Computed values

Crystal  Space group  Method  Result
copper tantalum telluride  P-43m, #215  r2SCAN+rVV10  ⟨V_Bader⟩(Cu) 15.9 Å^3; ⟨V_Bader⟩(Ta) 16.3 Å^3; ⟨V_Bader⟩(Te) 35.4 Å^3
HfZnGe2  P4/nmm, #129  r²SCAN  ⟨V_Bader⟩(Hf) 14.3 Å^3; ⟨V_Bader⟩(Zn) 13.9 Å^3; ⟨V_Bader⟩(Ge) 19.7 Å^3
CaPd2P  Cmcm, #63  r²SCAN  R(450 nm) 38 %; R(550 nm) 43 %; R(633 nm) 47 %; R(650 nm) 48 %
La3Fe2Ge2N3  I4/mmm  r²SCAN  volume per atom 16.9 Å³/atom
C26H26Cl4P2W  P-1, #2  r2SCAN+rVV10  enthalpy of formation -0.13 eV/atom
La3Pt2Au4  C2/m, #12  r²SCAN  ε′(633 nm) 0.08; absorptive part ε_2 of the complex permittivity for 633 nm light 10
CsBiCo2Br8  R-3, #148  r2SCAN+U+rVV10  calculated band-gap energy 2.55 eV
Na2TlInS4  P2/m, #10  r²SCAN  average net Bader charge per Na atom 0.86 e; average net Bader charge per Tl atom 1.07 e; average net Bader charge per In atom 1.46 e; average net Bader charge per S atom -1.06 e
Fr2LiYI6  Fm-3m  r2SCAN+rVV10  average electron effective mass 1.30 m_0
Cs2ReCl5F  I4mm  r2SCAN+rVV10  average net Bader charge per Cs atom 0.88 e; average net Bader charge per Re atom 1.95 e; average net Bader charge per Cl atom -0.60 e; average net Bader charge per F atom -0.70 e
TmPd2Si  Pnma  r²SCAN  zz component of the Pd electric-field-gradient tensor in its principal axis system -6.02 ×10²¹ V/m²; EFG asymmetry parameter η at the Pd site 0.62; unsigned quadrupole coupling constant (QCC) of Pd 96.0 MHz; frequency of the uppermost Pd NQR line 27.1 MHz; zz component of the Si electric-field-gradient tensor in its principal axis system 1.91 ×10²¹ V/m²; EFG asymmetry parameter η at the Si site 0.61
manganese tetraboride  Pnnm, #58  r²SCAN  unscreened Drude ħω_p 2.48 eV; lowest principal unscreened plasma frequency 1.48 eV; solar absorptance α_s (opaque) 57 %; daylight transmission at 10 nm thickness 27 %; width of the hyperbolic frequency range 0.02 eV; ⟨ε_2^inter⟩ (800–2500 nm) 13
Sr4P2Se  Fd-3m, #227  r2SCAN+rVV10  zz component of the Se electric-field-gradient tensor in its principal axis system 0.00 ×10²¹ V/m²
La2CuSi  P21/m  r²SCAN  maximum ρλ over the transport axes 30.3 ×10⁻¹⁶ Ω m²; spin polarisation of the current -15 %
scandium sesquitelluride  C2/m, #12  r2SCAN+rVV10  elastic modulus c44 28.8 GPa; elastic modulus c55 30.1 GPa; elastic modulus c66 29.2 GPa; elastic modulus c15 -6.0 GPa; elastic modulus c25 5.8 GPa; elastic modulus c35 -0.2 GPa
BaPt2Sn2  P4/nmm, #129  r²SCAN  unscreened Drude ħω_p 4.31 eV; lowest principal unscreened plasma frequency 2.84 eV; first (lowest) plasmon energy 11.83 eV; Q_LSP (−ε′/ε″) at 633 nm 0.75; solar absorptance α_s (opaque) 38 %; daylight transmission at 10 nm thickness 37 %
NiPt6Cu2  Fmmm  r²SCAN  DOS(E_F) 0.86 per eV per atom
CoMn2TiO6  R3, #146  r2SCAN+U  magnetic moment at the Co site -2.57 μB; magnetic moment at the Ti site 0.04 μB
Fr3K(SeO3)2  P-3m1, #164  r²SCAN  ΔE_hull 0.0 meV per atom; crystallographic density D_x 5.45 g/cm³; formation energy per atom including spin-orbit coupling -1.556 eV/atom
LiPaTiSe4  Imma, #74  r2SCAN+rVV10  volume per atom 24.4 Å³/atom
MgCoFe4O8  R3m, #160  r2SCAN+U  magnetic moment at the Co site -2.42 μB
BaScPd2Ga2  P-3m1, #164  r²SCAN  calculated band-gap energy 0.00 eV
Hf4InC3  P63/mmc, #194  r²SCAN  unscreened Drude ħω_p 3.32 eV; lowest principal unscreened plasma frequency 1.72 eV; first (lowest) plasmon energy 16.53 eV; solar absorptance α_s (opaque) 49 %; daylight transmission at 10 nm thickness 26 %; width of the hyperbolic frequency range 0.00 eV
NaGdMo2O8  I-4, #82  r²SCAN  enthalpy of formation -2.61 eV/atom